Computed values

Q: What does HSE06+D3 give for CO2 (P42/mnm)?
A: The energy per atom referenced to the Pa-3 structure is 6.61 meV per atom.

Q: What does rSCAN give for fluorite-type silica (remark: doubtful: it includes the strain energy of another functional's geometry)?
A: The energy per atom referenced to the Pa-3 structure is 781.9 meV per atom.